Compound; Space group; System; Theory; Remark; A_iso(³¹P) [MHz]; Anisotropic part of the ³¹P hyperfine tensor, (A∥ − a_iso)/2 [MHz]
zinc-blende InP; #216; N incorporated on the P sublattice paired with a vacancy on the In sublattice, charge -2, spin 1/2, about Cs symmetry, nucleus: P with 3 In at 2.52 to 2.53 Å, 3.99 Å from the atom with the most spin, mean of 2 alike; r²SCAN on HSE06 geometries; the isotropic part lacks core polarization; 72.6; 8.04